Simulation summary

We ran PBEsol on the (100) surface of Th2NSbO (I-4m2) (6.0 Å film) and found that its mean distance to the nearest neighbour is 2.401 Å, its distance between the film's outermost nuclei is 4.053 Å and its shortest distance between two atoms is 2.208 Å. When tetragonal La1 Pd2 Sc1(110) (P4/mmm, No. 123) (4.8 Å thick film) is calculated with r2SCAN, the mean distance to the nearest neighbour is 2.700 Å, the distance between the film's outermost nuclei is 2.848 Å and the shortest distance between two atoms is 2.588 Å. When orthorhombic Au1 Ca4 N2 Sn1(110) (Amm2, No. 38) (5.7 Å thick film) is calculated with r2SCAN, the mean distance to the nearest neighbour is 2.363 Å, the distance between the film's outermost nuclei is 6.270 Å and the shortest distance between two atoms is 2.125 Å. When the (001) surface of AuCu2 (I41/amd) (17.2 Å film) is calculated with r2SCAN, the mean distance to the nearest neighbour is 2.605 Å, the distance between the film's outermost nuclei is 15.25 Å and the shortest distance between two atoms is 2.545 Å.